{"formula": "Pt3Sn2Ge2", "sg": "C2/m", "xc": "r²SCAN", "number of electrons in occupied 4s states per Ge atom": 1.5, "occupied Ge 4s band centre relative to EF [eV]": -8.84, "number of electrons in occupied 4p states per Ge atom": 2.5, "occupied Ge 4p band centre relative to EF [eV]": -4.10}
{"formula": "orthorhombic GaV11", "sg": "#71", "xc": "r²SCAN", "number of electrons in occupied 3d states per V atom": 4.0, "occupied V 3d band centre relative to EF [eV]": -1.56, "number of electrons in occupied 4s states per Ga atom": 1.2, "occupied Ga 4s band centre relative to EF [eV]": -7.22, "number of electrons in occupied 4p states per Ga atom": 2.8, "occupied Ga 4p band centre relative to EF [eV]": -2.89}
{"formula": "orthorhombic GaZn2Sc2", "sg": "#65", "xc": "r²SCAN", "number of electrons in occupied 4p states per Ga atom": 2.8, "occupied Ga 4p band centre relative to EF [eV]": -2.44}
{"formula": "C7H3NO4Pb", "sg": "P21/c", "xc": "r2SCAN+rVV10", "number of electrons in occupied 6s states per Pb atom": 1.9, "mean energy of the filled lead 6s states measured from the valence band edge [eV]": -5.10, "number of electrons in occupied 6p states per Pb atom": 1.0, "mean energy of the filled lead 6p states measured from the valence band edge [eV]": -2.96, "number of electrons in occupied 2p states per C atom": 2.5, "mean energy of the filled carbon 2p states measured from the valence band edge [eV]": -5.37}
{"formula": "tetragonal AlNiLa3", "sg": "#136", "xc": "r²SCAN", "number of electrons in occupied 5d states per La atom": 2.4, "occupied La 5d band centre relative to EF [eV]": -1.54, "number of electrons in occupied 4f states per La atom": 0.2, "occupied La 4f band centre relative to EF [eV]": -1.24, "number of electrons in occupied 3d states per Ni atom": 8.8, "occupied Ni 3d band centre relative to EF [eV]": -2.16}
{"formula": "cubic PaSr6O8", "sg": "#225", "xc": "r²SCAN", "number of electrons in occupied 6d states per Pa atom": 1.6, "mean energy of the filled protactinium 6d states measured from the valence band edge [eV]": -6.04, "number of electrons in occupied 5f states per Pa atom": 1.9, "mean energy of the filled protactinium 5f states measured from the valence band edge [eV]": -2.69, "number of electrons in occupied 2p states per O atom": 5.2, "mean energy of the filled oxygen 2p states measured from the valence band edge [eV]": -5.12}
{"formula": "NiPt3Sn", "sg": "Pnma", "xc": "r²SCAN", "number of electrons in occupied 5p states per Sn atom": 2.6, "occupied Sn 5p band centre relative to EF [eV]": -5.17}
{"formula": "orthorhombic CrAl2Cl8", "sg": "#29", "xc": "r2SCAN+U+rVV10", "number of electrons in occupied 3p states per Al atom": 1.5, "number of electrons in occupied 3d states per Cr atom": 4.6, "mean energy of the filled chromium 3d states measured from the valence band edge [eV]": -1.85, "number of electrons in occupied 3p states per Cl atom": 5.4, "mean energy of the filled chlorine 3p states measured from the valence band edge [eV]": -3.47}
{"formula": "tetragonal AlCu2La5", "sg": "#140", "xc": "r²SCAN", "number of electrons in occupied 5d states per La atom": 2.3, "occupied La 5d band centre relative to EF [eV]": -1.36, "number of electrons in occupied 4f states per La atom": 0.1, "occupied La 4f band centre relative to EF [eV]": -1.04, "number of electrons in occupied 3d states per Cu atom": 9.7, "occupied Cu 3d band centre relative to EF [eV]": -3.18}
{"formula": "monoclinic NiBaGe", "sg": "#12", "xc": "r²SCAN", "number of electrons in occupied 5p states per Ba atom": 6.0, "occupied Ba 5p band centre relative to EF [eV]": -14.00, "number of electrons in occupied 3d states per Ni atom": 8.9, "occupied Ni 3d band centre relative to EF [eV]": -1.93, "number of electrons in occupied 4s states per Ge atom": 1.6, "occupied Ge 4s band centre relative to EF [eV]": -8.58}
{"formula": "monoclinic ordered K1.5Na0.5NpS3", "sg": "#12", "xc": "r2SCAN+rVV10", "number of electrons in occupied 3p states per K atom": 6.0, "mean energy of the filled potassium 3p states measured from the valence band edge [eV]": -13.17, "number of electrons in occupied 6d states per Np atom": 2.3, "number of electrons in occupied 5f states per Np atom": 3.9, "mean energy of the filled neptunium 5f states measured from the valence band edge [eV]": -0.69, "number of electrons in occupied 3p states per S atom": 4.8}
{"formula": "cubic Pa3MnBa4O12", "sg": "#229", "xc": "r²SCAN", "number of electrons in occupied 5f states per Pa atom": 1.8, "occupied Pa 5f band centre relative to EF [eV]": -4.24, "number of electrons in occupied 2p states per O atom": 4.8, "occupied O 2p band centre relative to EF [eV]": -5.55}
{"formula": "orthorhombic Eu3O4Br", "sg": "#63", "xc": "r²SCAN", "number of electrons in occupied 4p states per Br atom": 5.3, "mean energy of the filled bromine 4p states measured from the valence band edge [eV]": -2.69}
{"formula": "rhombohedral SnPtRh2Sc4", "sg": "#166", "xc": "r²SCAN", "number of electrons in occupied 5s states per Sn atom": 1.4, "occupied Sn 5s band centre relative to EF [eV]": -8.21, "number of electrons in occupied 5p states per Sn atom": 3.2, "occupied Sn 5p band centre relative to EF [eV]": -3.11}
{"formula": "monoclinic CrBaSeO6", "sg": "#5", "xc": "r²SCAN", "number of electrons in occupied 2p states per O atom": 4.9, "mean energy of the filled oxygen 2p states measured from the valence band edge [eV]": -3.32}
{"formula": "tetragonal Al3AuLa", "sg": "#107", "xc": "r²SCAN", "number of electrons in occupied 5d states per La atom": 2.3, "occupied La 5d band centre relative to EF [eV]": -2.19, "number of electrons in occupied 4f states per La atom": 0.2, "occupied La 4f band centre relative to EF [eV]": -1.64, "number of electrons in occupied 5d states per Au atom": 9.5, "occupied Au 5d band centre relative to EF [eV]": -5.72}
{"formula": "orthorhombic Au2Pd3Mn3", "sg": "#47", "xc": "r²SCAN", "number of electrons in occupied 3d states per Mn atom": 5.4, "occupied Mn 3d band centre relative to EF [eV]": -3.77, "number of electrons in occupied 4d states per Pd atom": 9.4, "occupied Pd 4d band centre relative to EF [eV]": -3.20, "number of electrons in occupied 5d states per Au atom": 9.7, "occupied Au 5d band centre relative to EF [eV]": -5.32}
{"formula": "monoclinic ZnCu3F8", "sg": "#8", "xc": "r2SCAN+U", "number of electrons in occupied 3d states per Cu atom": 9.1, "mean energy of the filled copper 3d states measured from the valence band edge [eV]": -2.91, "number of electrons in occupied 3d states per Zn atom": 10, "mean energy of the filled zinc 3d states measured from the valence band edge [eV]": -3.56, "number of electrons in occupied 2p states per F atom": 5.7, "mean energy of the filled fluorine 2p states measured from the valence band edge [eV]": -3.15}
{"formula": "La2Cu2O5", "sg": "Pbam", "xc": "r²SCAN", "number of electrons in occupied 2p states per O atom": 4.9, "mean energy of the filled oxygen 2p states measured from the valence band edge [eV]": -3.32}
{"formula": "rhombohedral SnIn2Au4", "sg": "#166", "xc": "r²SCAN", "number of electrons in occupied 5d states per Au atom": 9.7, "occupied Au 5d band centre relative to EF [eV]": -4.60, "number of electrons in occupied 5s states per In atom": 1.4, "occupied In 5s band centre relative to EF [eV]": -5.37, "number of electrons in occupied 5p states per In atom": 2.0, "occupied In 5p band centre relative to EF [eV]": -3.68}
{"formula": "monoclinic TaInOBr2Cl2", "sg": "#5", "xc": "r2SCAN+rVV10", "number of electrons in occupied 5s states per In atom": 1.9, "mean energy of the filled indium 5s states measured from the valence band edge [eV]": -2.12, "number of electrons in occupied 5p states per In atom": 0.6, "mean energy of the filled indium 5p states measured from the valence band edge [eV]": -3.09, "number of electrons in occupied 5d states per Ta atom": 2.7, "mean energy of the filled tantalum 5d states measured from the valence band edge [eV]": -4.21}
{"formula": "triclinic AlYBa2Se5", "sg": "#2", "xc": "r2SCAN+rVV10", "number of electrons in occupied 5p states per Ba atom": 6.0, "mean energy of the filled barium 5p states measured from the valence band edge [eV]": -12.28, "number of electrons in occupied 4d states per Y atom": 1.8, "number of electrons in occupied 3p states per Al atom": 1.8, "number of electrons in occupied 4p states per Se atom": 5.0, "mean energy of the filled selenium 4p states measured from the valence band edge [eV]": -1.64}
{"formula": "cubic PdIrYLa", "sg": "#216", "xc": "r²SCAN", "number of electrons in occupied 5d states per La atom": 2.3, "occupied La 5d band centre relative to EF [eV]": -2.89, "number of electrons in occupied 4f states per La atom": 0.2, "occupied La 4f band centre relative to EF [eV]": -2.41, "number of electrons in occupied 4d states per Y atom": 1.9, "occupied Y 4d band centre relative to EF [eV]": -2.70}
{"formula": "tetragonal BiFe2Y5", "sg": "#140", "xc": "r²SCAN", "number of electrons in occupied 4d states per Y atom": 2.1, "occupied Y 4d band centre relative to EF [eV]": -1.63, "number of electrons in occupied 3d states per Fe atom": 6.7, "occupied Fe 3d band centre relative to EF [eV]": -2.49, "number of electrons in occupied 6s states per Bi atom": 1.6, "occupied Bi 6s band centre relative to EF [eV]": -11.43}
{"formula": "YRh3Ga2", "sg": "P6/mmm", "xc": "r²SCAN", "number of electrons in occupied 4d states per Y atom": 1.8, "occupied Y 4d band centre relative to EF [eV]": -2.37, "number of electrons in occupied 4d states per Rh atom": 8.4, "occupied Rh 4d band centre relative to EF [eV]": -2.38, "number of electrons in occupied 4s states per Ga atom": 1.1, "occupied Ga 4s band centre relative to EF [eV]": -7.10}
{"formula": "tetragonal Os4NdB4", "sg": "#86", "xc": "r²SCAN", "number of electrons in occupied 5d states per Nd atom": 2.1, "occupied Nd 5d band centre relative to EF [eV]": -2.95, "number of electrons in occupied 5d states per Os atom": 6.8, "occupied Os 5d band centre relative to EF [eV]": -3.52, "number of electrons in occupied 2p states per B atom": 2.5, "occupied B 2p band centre relative to EF [eV]": -4.76}
{"formula": "rhombohedral AcIn2TlBr6", "sg": "#146", "xc": "r2SCAN+rVV10", "number of electrons in occupied 6d states per Ac atom": 1.6, "number of electrons in occupied 5f states per Ac atom": 0.4, "mean energy of the filled actinium 5f states measured from the valence band edge [eV]": -2.13, "number of electrons in occupied 4p states per Br atom": 5.3, "mean energy of the filled bromine 4p states measured from the valence band edge [eV]": -2.19}
{"formula": "tetragonal In2Pd9Mn", "sg": "#123", "xc": "r²SCAN", "number of electrons in occupied 3d states per Mn atom": 5.4, "occupied Mn 3d band centre relative to EF [eV]": -2.93, "number of electrons in occupied 4d states per Pd atom": 9.4, "occupied Pd 4d band centre relative to EF [eV]": -2.56, "number of electrons in occupied 5s states per In atom": 1.1, "occupied In 5s band centre relative to EF [eV]": -6.01}
{"formula": "monoclinic BiSb3Te6", "sg": "#11", "xc": "r2SCAN+rVV10", "number of electrons in occupied 6s states per Bi atom": 2.0, "mean energy of the filled bismuth 6s states measured from the valence band edge [eV]": -11.26, "number of electrons in occupied 6p states per Bi atom": 2.6, "number of electrons in occupied 5s states per Sb atom": 1.9, "mean energy of the filled antimony 5s states measured from the valence band edge [eV]": -9.01, "number of electrons in occupied 5p states per Sb atom": 2.7}
{"formula": "C11H14BrNO3S", "sg": "P-1", "xc": "r2SCAN+rVV10", "number of electrons in occupied 2p states per N atom": 4.1, "mean energy of the filled nitrogen 2p states measured from the valence band edge [eV]": -5.45, "number of electrons in occupied 3p states per S atom": 1.6, "mean energy of the filled sulfur 3p states measured from the valence band edge [eV]": -7.34, "number of electrons in occupied 4p states per Br atom": 5.0, "mean energy of the filled bromine 4p states measured from the valence band edge [eV]": -1.88}
{"formula": "orthorhombic GaPt4Sc2Ge", "sg": "#38", "xc": "r²SCAN", "number of electrons in occupied 4p states per Ga atom": 2.4, "occupied Ga 4p band centre relative to EF [eV]": -3.88, "number of electrons in occupied 4s states per Ge atom": 1.5, "occupied Ge 4s band centre relative to EF [eV]": -9.51, "number of electrons in occupied 4p states per Ge atom": 2.9, "occupied Ge 4p band centre relative to EF [eV]": -4.42}
{"formula": "orthorhombic AuPt3Th4", "sg": "#44", "xc": "r²SCAN", "number of electrons in occupied 5d states per Au atom": 9.4, "occupied Au 5d band centre relative to EF [eV]": -5.65}